Relaxed structures from a DFT study of interstitial Zn at the As core of the Frank partial of vacancy type in GaAs (F-43m)

They can include metastable forms and reference structures, such as a clean host or a free molecule. Learned potentials proposed many of the starting structures, and made any amorphous part.

The defect in the dipole's cell (As308Ga308Zn, charge +1, net moment 1 μB), relaxed in r2SCAN:
617
Lattice="21.3215 -21.2769 -1.8854 20.0624 21.2769 1.9412 0 0 16.0337" pbc="T T T"
As 23.979 -11.88 0.047
As 30.834 -11.145 0.016
Ga 26.297 -11.044 0.026
As 26.296 -8.585 0.032
Ga 28.534 -7.596 0.009
As 33.066 -7.408 0.039
Ga 7.859 -6.674 0.041
As 28.506 -5.191 0.023
Ga 24.007 -4.547 0.042
As 7.894 -4.209 0.029
Ga 30.55 -3.867 0.037
Ga 10.261 -3.671 -0.039
Ga 3.347 -2.981 0.026
As 24.096 -2.113 0.041
Ga 29.534 -1.69 0.035
Ga 26.357 -1.222 0.023
As 3.488 -0.494 0.035
As 37.711 -0.35 0.047
As 19.113 -18.344 0.087
Ga 21.501 -17.583 0.087
As 21.596 -15.121 0.068
Ga 23.955 -14.344 0.053
Ga 16.953 -14.107 0.075
As 17.007 -11.643 0.069
Ga 19.352 -10.954 0.063
Ga 12.433 -10.422 0.076
As 19.381 -8.504 0.062
As 12.447 -7.969 0.088
Ga 21.703 -7.759 0.053
Ga 14.815 -7.408 0.06
Ga 35.279 -6.235 0.056
As 21.707 -5.313 0.054
As 14.843 -4.974 0.066
Ga 17.188 -4.343 0.069
As 35.28 -3.716 0.052
Ga 37.641 -2.843 0.055
As 17.242 -1.92 0.093
Ga 19.558 -1.178 0.071
Ga 12.664 -0.776 0.119
As 12.731 1.534 0.956
As 7.424 6.158 1.915
Ga 9.46 7.689 1.864
As 14.121 7.713 1.949
Ga 11.689 11.392 1.927
Ga 27.489 -14.309 2.015
As 27.488 -11.795 2.034
Ga 29.667 -10.559 2.041
As 29.75 -8.108 2.045
Ga 25.153 -7.769 2.04
As 25.15 -5.318 2.043
Ga 27.404 -4.377 2.028
As 31.882 -4.244 2.046
As 4.478 -3.876 2.032
As 27.719 -1.947 2.031
Ga 22.991 -1.253 2.05
As 34.066 -0.298 2.04
Ga 4.787 0.288 2.024
Ga 38.951 0.455 2.049
Ga 31.872 0.994 2.029
As 22.981 1.174 2.046
Ga 25.29 1.952 2.033
As 4.985 2.794 1.996
Ga 7.415 3.542 1.997
As 32.159 3.474 2.02
Ga 34.545 4.028 2.022
As 25.298 4.357 2.023
As 18.534 4.522 2.045
Ga 27.645 4.918 2.02
Ga 20.827 5.3 2.026
As 34.658 6.512 2.011
As 27.727 7.35 2.005
As 20.849 7.737 1.996
Ga 30.107 7.849 2.007
Ga 23.164 8.47 1.998
Ga 16.369 8.614 1.979
As 30.127 10.304 1.998
As 23.187 10.911 1.983
As 16.321 11.053 1.955
Ga 25.528 11.583 1.988
Ga 18.627 11.875 1.968
As 25.556 14.027 1.976
As 18.64 14.329 1.956
Ga 20.979 15.098 1.966
As 21.04 17.557 1.956
As 22.689 -18.412 2.094
Ga 17.943 -17.492 2.09
As 25.14 -15.155 2.056
As 18.072 -15.015 2.078
Ga 20.434 -14.281 2.073
As 20.486 -11.818 2.066
As 13.552 -11.348 2.07
Ga 22.822 -11.05 2.053
Ga 15.904 -10.728 2.073
As 22.845 -8.591 2.053
As 15.925 -8.277 2.076
As 8.957 -7.593 2.053
Ga 18.271 -7.631 2.068
Ga 11.306 -6.996 2.063
Ga 31.89 -6.747 2.05
As 18.293 -5.193 2.074
As 11.317 -4.512 2.066
Ga 20.607 -4.46 2.061
Ga 13.729 -4.171 2.088
Ga 6.861 -3.251 2.054
Ga 34.055 -2.918 2.05
As 20.683 -2.022 2.065
As 13.711 -1.777 2.115
Ga 16.081 -1.096 2.082
As 7.105 -0.762 2.071
As 16.25 1.303 2.091
Ga 18.524 2.093 2.063
Ga 14.008 5.324 2.178
As 11.584 4.912 2.6
As 12.725 1.519 3.427
As 10.872 7.008 3.717
Ga 12.933 8.361 3.933
As 12.904 10.776 3.934
As 15.154 14.275 3.947
As 17.504 17.605 3.948
As 19.968 20.874 3.944
Ga 26.283 -11.048 4.041
As 26.285 -8.584 4.046
As 12.451 -7.955 4.045
Ga 28.501 -7.555 4.041
As 33.072 -7.436 4.05
As 28.487 -5.162 4.046
Ga 30.545 -3.862 4.048
Ga 3.345 -2.976 4.028
Ga 29.53 -1.685 4.02
Ga 26.358 -1.225 4.045
As 3.485 -0.49 4.002
Ga 1.154 0.393 3.994
As 30.532 0.504 4.038
Ga 35.36 0.519 4.036
As 26.39 1.153 4.047
Ga 15.056 2.131 4.024
As 8.559 2.588 4.033
As 35.622 3.047 4.03
Ga 3.761 3.644 3.98
As 28.736 4.113 4.043
As 21.911 4.448 4.039
Ga 31.125 4.472 4.037
Ga 24.22 5.187 4.044
As 31.216 6.928 4.016
Ga 33.58 7.47 4.019
As 24.274 7.614 4.003
As 17.456 7.789 3.998
Ga 26.615 8.262 3.988
Ga 19.751 8.587 4.005
As 26.643 10.693 3.987
As 19.753 11.033 3.979
Ga 29.018 11.227 3.999
Ga 15.15 11.805 3.959
Ga 22.078 11.784 3.985
As 22.112 14.237 3.973
Ga 24.463 14.934 3.982
Ga 17.474 15.14 3.958
Ga 19.871 18.398 3.956
As 19.113 -18.345 4.097
Ga 21.501 -17.585 4.099
As 21.594 -15.123 4.079
Ga 23.952 -14.347 4.067
Ga 16.952 -14.113 4.081
As 23.969 -11.882 4.06
As 17.008 -11.648 4.075
Ga 19.353 -10.956 4.071
Ga 12.44 -10.409 4.059
As 19.383 -8.505 4.071
Ga 21.705 -7.761 4.06
Ga 14.816 -7.395 4.092
Ga 7.861 -6.674 4.064
Ga 35.278 -6.246 4.062
As 21.709 -5.315 4.063
As 14.841 -4.959 4.112
Ga 24.01 -4.55 4.051
Ga 17.187 -4.335 4.079
As 7.9 -4.207 4.073
As 35.279 -3.724 4.051
Ga 37.638 -2.845 4.063
As 24.097 -2.115 4.056
As 17.24 -1.912 4.073
Ga 19.555 -1.172 4.059
Ga 12.687 -0.806 4.141
As 37.71 -0.351 4.051
Ga 8.247 0.075 4.138
As 19.551 1.26 4.095
Ga 21.854 2.015 4.051
As 15.195 4.521 4.104
Ga 17.457 5.358 4.057
Ga 10.264 -3.677 4.17
Ga 10.997 3.169 4.226
As 10.342 -1.254 4.812
Ga 28.607 1.825 4.801
Ga 9.55 7.389 5.815
As 9.593 9.927 5.841
As 7.365 6.152 5.898
As 14.011 7.545 5.949
Ga 11.686 11.351 5.937
Ga 27.5 -14.309 6.045
As 27.497 -11.802 6.037
Ga 29.712 -10.638 5.966
As 29.769 -8.163 6.011
Ga 31.887 -6.756 6.045
As 4.466 -3.864 6.038
As 27.734 -1.935 6.049
As 34.125 -0.331 6.048
Ga 4.663 0.328 6.021
Ga 31.931 0.873 6.039
Ga 25.214 1.912 6.041
As 4.955 2.813 5.987
As 32.156 3.409 6.029
Ga 7.373 3.601 6.004
Ga 34.53 4.018 6.033
As 25.339 4.339 6.03
Ga 27.671 5.054 6.026
Ga 20.818 5.291 6.049
As 34.657 6.504 6.025
As 27.714 7.449 6.013
As 20.866 7.731 6.004
Ga 30.111 7.869 6.015
Ga 16.268 8.53 5.99
Ga 23.177 8.474 6.007
As 30.136 10.32 6.006
As 23.192 10.913 5.991
As 16.29 10.991 5.966
Ga 25.536 11.568 5.998
Ga 18.6 11.847 5.979
As 25.562 14.019 5.99
As 18.628 14.308 5.965
Ga 20.97 15.089 5.973
As 21.036 17.551 5.962
As 22.694 -18.411 6.107
Ga 17.941 -17.491 6.098
As 25.147 -15.153 6.071
As 18.07 -15.013 6.088
Ga 20.431 -14.28 6.083
As 20.484 -11.817 6.076
As 13.543 -11.327 6.077
Ga 22.818 -11.048 6.066
Ga 15.904 -10.742 6.081
As 22.841 -8.589 6.065
As 15.929 -8.298 6.083
Ga 25.149 -7.768 6.053
As 8.978 -7.599 6.063
Ga 18.27 -7.634 6.076
Ga 11.361 -7.112 6.076
As 25.148 -5.315 6.056
As 18.288 -5.197 6.081
As 11.408 -4.681 6.083
Ga 20.601 -4.465 6.068
Ga 27.396 -4.359 6.051
As 31.883 -4.247 6.05
Ga 13.739 -4.019 6.105
Ga 6.832 -3.189 6.06
Ga 34.07 -2.938 6.056
As 20.653 -2.029 6.072
As 13.847 -1.566 6.149
Ga 22.965 -1.263 6.058
Ga 16.197 -1.035 6.091
As 6.92 -0.653 6.075
Ga 38.958 0.453 6.058
As 22.935 1.164 6.053
As 16.043 1.37 6.136
Ga 18.382 2.111 6.083
As 18.517 4.535 6.08
Ga 13.902 5.097 6.075
As 12.11 3.447 6.357
As 10.374 -1.203 7.34
Ga 28.607 1.827 7.273
As 10.71 6.891 7.844
Ga 12.838 8.228 7.938
As 12.878 10.685 7.938
Ga 26.294 -11.048 8.049
Ga 28.527 -7.591 8.023
As 28.501 -5.187 8.039
As 7.913 -4.191 8.042
Ga 10.274 -3.636 7.983
Ga 3.351 -2.966 8.042
Ga 26.353 -1.219 8.042
As 3.496 -0.48 8.05
Ga 8.327 0.193 7.952
Ga 1.159 0.394 8.029
As 30.531 0.504 8.038
As 26.391 1.159 8.036
As 8.589 2.816 8.022
As 35.622 3.044 8.036
Ga 3.769 3.647 7.992
As 28.735 4.119 8.013
As 21.923 4.446 8.047
Ga 31.126 4.473 8.018
Ga 24.228 5.187 8.02
As 31.216 6.928 8.017
Ga 33.577 7.484 8.023
As 24.275 7.615 8.016
As 17.458 7.784 7.988
Ga 26.616 8.261 8.035
Ga 19.753 8.584 7.996
As 26.643 10.693 8.013
As 19.755 11.03 7.983
Ga 29.017 11.225 8.011
Ga 15.117 11.771 7.96
Ga 22.08 11.787 7.991
As 22.112 14.24 7.98
As 15.144 14.254 7.954
Ga 24.462 14.943 7.985
Ga 17.466 15.131 7.965
As 17.503 17.601 7.955
Ga 19.875 18.399 7.964
As 19.989 20.877 7.954
As 19.11 -18.344 8.104
Ga 21.496 -17.582 8.104
As 21.596 -15.12 8.088
Ga 23.954 -14.342 8.077
Ga 16.955 -14.109 8.093
As 23.976 -11.879 8.067
As 17.009 -11.645 8.088
Ga 19.353 -10.954 8.081
Ga 12.436 -10.419 8.093
As 26.293 -8.587 8.052
As 19.382 -8.503 8.081
As 12.45 -7.964 8.105
Ga 21.703 -7.759 8.071
Ga 14.815 -7.398 8.077
As 33.069 -7.436 8.05
Ga 7.867 -6.662 8.056
Ga 35.275 -6.25 8.069
As 21.705 -5.313 8.073
As 14.843 -4.962 8.081
Ga 24.005 -4.547 8.06
Ga 17.188 -4.33 8.087
Ga 30.546 -3.865 8.053
As 35.278 -3.727 8.067
Ga 37.637 -2.848 8.071
As 24.093 -2.113 8.059
As 17.235 -1.908 8.112
Ga 29.531 -1.687 8.051
Ga 19.552 -1.175 8.089
Ga 12.686 -0.598 8.12
As 37.707 -0.354 8.062
Ga 35.359 0.516 8.059
As 19.556 1.257 8.057
Ga 21.857 2.013 8.059
Ga 10.713 4.379 8.118
As 15.112 4.525 8.117
Ga 17.391 5.355 8.082
Ga 14.937 2.122 8.237
As 12.58 1.739 8.899
Ga 9.479 7.586 9.809
As 14.101 7.674 9.942
As 9.535 10.047 9.893
Ga 11.686 11.355 9.93
Ga 29.676 -10.58 10.014
As 29.755 -8.124 10.042
Ga 27.402 -4.374 10.045
As 4.501 -3.851 10.043
Ga 6.888 -3.193 10.041
As 27.718 -1.945 10.048
As 7.168 -0.677 10.023
Ga 4.809 0.303 10.029
Ga 31.872 0.994 10.046
As 4.965 2.806 10.012
As 32.16 3.473 10.037
Ga 7.362 3.603 9.999
Ga 34.545 4.027 10.038
As 25.299 4.357 10.044
Ga 27.647 4.918 10.038
Ga 20.825 5.302 10.047
As 7.374 6.181 9.951
As 34.66 6.511 10.028
As 27.729 7.35 10.022
As 20.853 7.74 10.012
Ga 30.109 7.848 10.024
Ga 23.167 8.475 10.015
Ga 16.349 8.597 9.982
As 30.131 10.302 10.014
As 23.192 10.917 9.999
As 16.314 11.036 9.968
Ga 25.533 11.591 10.005
Ga 18.621 11.87 9.982
As 25.565 14.038 9.992
As 18.64 14.324 9.972
Ga 20.98 15.1 9.982
As 21.043 17.56 9.972
As 22.682 -18.413 10.111
Ga 17.943 -17.493 10.108
As 25.139 -15.156 10.085
As 18.073 -15.016 10.097
Ga 20.434 -14.282 10.093
Ga 27.489 -14.308 10.064
As 20.487 -11.818 10.085
As 27.488 -11.797 10.059
As 13.553 -11.348 10.085
Ga 22.822 -11.05 10.074
Ga 15.904 -10.726 10.089
As 22.844 -8.591 10.072
As 15.925 -8.275 10.09
Ga 25.152 -7.769 10.058
As 8.963 -7.594 10.063
Ga 18.271 -7.627 10.085
Ga 11.31 -6.985 10.078
Ga 31.89 -6.755 10.052
As 25.149 -5.317 10.061
As 18.291 -5.188 10.09
As 11.321 -4.499 10.082
Ga 20.605 -4.458 10.079
As 31.884 -4.251 10.056
Ga 13.726 -4.123 10.087
Ga 34.054 -2.921 10.062
As 20.679 -2.02 10.083
As 13.692 -1.722 10.101
Ga 22.987 -1.252 10.068
Ga 16.07 -1.075 10.105
As 34.066 -0.3 10.056
Ga 38.948 0.455 10.062
As 22.981 1.175 10.063
As 16.241 1.32 10.112
Ga 25.289 1.952 10.051
Ga 18.513 2.096 10.082
As 18.532 4.525 10.065
Ga 13.994 5.282 10.131
As 11.569 4.768 10.495
As 12.723 1.498 11.426
As 10.867 6.898 11.677
Ga 12.909 8.306 11.922
As 12.896 10.735 11.941
Ga 28.509 -7.564 12.042
Ga 3.345 -2.978 12.036
Ga 29.532 -1.688 12.032
As 3.481 -0.492 11.997
Ga 1.152 0.392 12.001
Ga 15.022 2.125 12.041
As 8.534 2.567 12.015
As 35.622 3.047 12.047
Ga 3.749 3.643 12
As 31.217 6.927 12.034
Ga 33.581 7.47 12.035
As 24.274 7.615 12.02
As 17.449 7.789 12.005
Ga 26.616 8.263 12.004
Ga 19.748 8.588 12.015
As 26.645 10.695 12.002
As 19.755 11.035 11.993
Ga 29.021 11.226 12.012
Ga 15.14 11.787 11.97
Ga 22.082 11.791 11.999
As 22.122 14.247 11.988
As 15.15 14.262 11.96
Ga 24.475 14.953 11.997
Ga 17.47 15.134 11.972
As 17.501 17.601 11.963
Ga 19.869 18.396 11.97
As 19.963 20.873 11.956
As 19.114 -18.345 12.116
Ga 21.501 -17.587 12.119
As 21.595 -15.124 12.1
Ga 23.954 -14.349 12.091
Ga 16.951 -14.113 12.098
As 23.972 -11.883 12.08
As 17.007 -11.648 12.091
Ga 19.352 -10.956 12.088
Ga 26.285 -11.045 12.061
Ga 12.441 -10.41 12.074
As 26.287 -8.583 12.064
As 19.382 -8.505 12.087
As 12.451 -7.956 12.058
Ga 21.705 -7.76 12.078
Ga 14.814 -7.387 12.099
As 33.071 -7.432 12.055
Ga 7.86 -6.679 12.065
Ga 35.279 -6.242 12.071
As 21.709 -5.315 12.08
As 28.492 -5.169 12.055
As 14.836 -4.949 12.108
Ga 24.01 -4.549 12.068
Ga 17.184 -4.331 12.096
As 7.899 -4.214 12.058
Ga 30.548 -3.865 12.058
As 35.279 -3.721 12.064
Ga 37.639 -2.844 12.077
As 24.097 -2.115 12.072
As 17.232 -1.908 12.09
Ga 19.549 -1.171 12.078
Ga 26.359 -1.227 12.063
As 37.71 -0.35 12.067
As 30.533 0.502 12.055
Ga 35.36 0.518 12.051
As 26.391 1.152 12.064
As 19.553 1.261 12.108
Ga 21.855 2.015 12.068
As 28.737 4.112 12.06
As 21.909 4.448 12.058
As 15.158 4.519 12.102
Ga 31.126 4.471 12.054
Ga 24.218 5.188 12.062
Ga 17.431 5.357 12.065
Ga 10.261 -3.682 12.188
Ga 12.677 -0.8 12.158
Ga 8.241 0.057 12.15
Ga 10.975 3.109 12.161
As 10.334 -1.265 12.842
Ga 28.608 1.824 12.817
Ga 9.559 7.386 13.773
As 9.587 9.938 13.828
As 7.395 6.108 13.935
Ga 11.686 11.356 13.933
Ga 29.712 -10.633 13.97
As 29.771 -8.158 14.02
Ga 6.802 -3.265 14.047
As 6.852 -0.764 14.014
Ga 4.637 0.304 14.028
As 4.949 2.791 13.997
As 32.157 3.409 14.046
Ga 7.376 3.533 13.988
Ga 34.53 4.018 14.05
As 25.34 4.338 14.046
Ga 27.672 5.054 14.042
As 34.656 6.504 14.041
As 27.714 7.449 14.029
As 14.02 7.582 13.964
As 20.859 7.731 14.018
Ga 30.111 7.87 14.031
Ga 16.282 8.546 13.999
Ga 23.173 8.473 14.021
As 30.136 10.32 14.022
As 23.189 10.912 14.006
As 16.294 11.004 13.982
Ga 25.534 11.565 14.011
Ga 18.605 11.851 13.992
As 25.56 14.016 14.003
As 18.63 14.312 13.98
Ga 20.971 15.09 13.986
As 21.036 17.552 13.974
As 22.701 -18.413 14.125
Ga 17.941 -17.492 14.116
As 25.162 -15.161 14.089
As 18.069 -15.013 14.105
Ga 20.429 -14.281 14.1
Ga 27.523 -14.321 14.063
As 20.484 -11.817 14.093
As 27.504 -11.81 14.052
As 13.541 -11.327 14.093
Ga 22.819 -11.047 14.083
Ga 15.902 -10.74 14.095
As 22.843 -8.588 14.081
As 15.926 -8.295 14.093
Ga 25.151 -7.764 14.069
As 8.971 -7.6 14.075
Ga 18.268 -7.636 14.092
Ga 11.356 -7.125 14.09
Ga 31.89 -6.753 14.055
As 25.15 -5.313 14.072
As 18.287 -5.199 14.095
As 11.405 -4.699 14.095
Ga 20.601 -4.466 14.084
Ga 27.403 -4.367 14.064
As 31.884 -4.245 14.063
Ga 13.739 -4.047 14.114
As 4.438 -3.896 14.05
Ga 34.071 -2.936 14.071
As 20.654 -2.03 14.086
As 27.738 -1.941 14.063
Ga 22.967 -1.263 14.074
Ga 16.191 -1.048 14.117
As 34.127 -0.33 14.064
Ga 38.96 0.453 14.073
Ga 31.932 0.873 14.056
As 22.937 1.163 14.069
As 16.049 1.362 14.134
Ga 25.217 1.911 14.058
Ga 18.39 2.11 14.096
As 18.496 4.536 14.092
Ga 13.96 5.143 14.109
Ga 20.804 5.29 14.063
As 13.842 -1.6 14.154
As 11.921 3.79 14.266
Ga 28.609 1.826 15.29
As 10.316 -1.239 15.37
As 10.743 7.306 15.877
Ga 8.112 -0.018 15.969
Ga 1.158 0.392 16.046
As 8.396 2.46 16.003
Zn 10.789 2.474 15.992
Ga 3.781 3.636 16.012
As 28.736 4.119 16.03
Ga 31.126 4.473 16.034
Ga 24.225 5.186 16.032
As 31.215 6.929 16.034
Ga 33.576 7.485 16.039
As 24.271 7.613 16.031
As 17.452 7.788 16.007
Ga 26.612 8.259 16.05
Ga 12.953 8.383 15.967
Ga 19.75 8.58 16.013
As 26.639 10.689 16.028
As 12.908 10.795 15.956
As 19.749 11.026 16
Ga 29.012 11.224 16.025
Ga 15.151 11.825 15.978
Ga 22.073 11.776 16.007
As 22.099 14.227 15.996
As 15.157 14.292 15.97
Ga 24.446 14.919 16.001
Ga 17.479 15.149 15.981
As 17.509 17.614 15.971
Ga 19.881 18.404 15.978
As 19.994 20.88 15.967
As 30.532 0.503 16.055
Ga 35.361 0.517 16.077
As 26.393 1.156 16.052
As 19.56 1.253 16.071
Ga 21.861 2.012 16.074
As 35.622 3.044 16.054
As 21.919 4.445 16.058
Ga 17.386 5.36 16.103
Ga 15.023 2.154 16.228
As 15.085 4.549 16.17
Ga 10.726 4.981 16.237
